DFT (PBEsol) run on orthorhombic Ag-Ga-Sn compound Ag6GaSn in Pmm2, +3% (001) biaxial strain, out-of-plane dimension fixed finished: mean distance to the nearest neighbour = 2.896 Å, shortest distance from Sn to its first shell of neighbours = 2.944 Å, longest distance from Sn to its first shell of neighbours = 3.013 Å
DFT (PBE) run on rhombohedral cesium gold fluoride CsAuF2 in R-3m, at the lattice parameters of CsAgF2 finished: mean distance to the nearest neighbour = 2.673 Å, mean distance from the Au site to its 6 nearest neighbours = 2.574 Å
DFT (PBEsol) run on orthorhombic Ti-Nb compound Ti5Nb in Pmm2, -3% (001) biaxial strain, out-of-plane dimension fixed finished: mean distance to the nearest neighbour = 2.609 Å, shortest distance from Ti to its first shell of neighbours = 2.551 Å, longest distance from Ti to its first shell of neighbours = 3.006 Å
DFT (PBEsol) run on CdSeO3 in Pnma, +1.12% shear strain between [010] and [100] finished: mean distance to the nearest neighbour = 1.843 Å, shortest distance from Se to its first shell of neighbours = 1.728 Å, longest distance from Se to its first shell of neighbours = 1.742 Å
r2SCAN meta-GGA run on monoclinic scandium indium aluminum nitride Sc2In3AlN6 in Pm, +2% [100] uniaxial strain, lateral dimensions fixed finished: mean distance to the nearest neighbour = 2.230 Å, shortest distance from N to its first shell of neighbours = 2.150 Å, longest distance from N to its first shell of neighbours = 2.401 Å
DFT (PBE) run on tetragonal hafnium dioxide (remark: doubtful) finished: mean distance to the nearest neighbour = 2.064 Å, shortest distance from Hf to another atom = 2.064 Å
DFT (PBE) run on rhombohedral Ga7PAs6 in R3m, -3.6% (0001) biaxial strain, out-of-plane dimension fixed finished: mean distance to the nearest neighbour = 2.403 Å, shortest distance from Ga to its first shell of neighbours = 2.358 Å, longest distance from Ga to its first shell of neighbours = 2.456 Å
DFT (PBE) run on trigonal barium chromium manganese oxide Ba2CrMnO6 in P-3m1, +2% (0001) biaxial strain, out-of-plane dimension fixed finished: mean distance to the nearest neighbour = 2.135 Å, shortest distance from Ba to its first shell of neighbours = 2.962 Å, longest distance from Ba to its first shell of neighbours = 3.075 Å